Calculated properties

| Formula | Space group | System | Theory | Result |
|---|---|---|---|---|
| SnSiC2 | P3m1 | - | PBE | a-axis length 3.347 Å; cell parameter along the c axis 11.04 Å; density 5.300 g/cm³; average nearest-neighbor distance 1.985 Å |
| Ta3Nb2C5 | C2/m | +1% biaxial strain in the (001) plane | PBEsol | a-axis length 10.54 Å; b 3.173 Å; cell parameter along the c axis 7.675 Å; density 11.75 g/cm³; average nearest-neighbor distance 2.215 Å; shortest bond length from Ta to its first coordination sphere 2.206 Å |
| Co3AsO4F3 | R3 | - | PBE+U | a-axis length 13.12 Å; cell parameter along the c axis 3.650 Å |
| In4N3As | Amm2 | -2% biaxial strain in the (010) plane | PBE | a-axis length 3.635 Å; b 7.757 Å; cell parameter along the c axis 10.58 Å; density 6.413 g/cm³; average nearest-neighbor distance 2.246 Å; shortest bond length from As to its first coordination sphere 2.525 Å |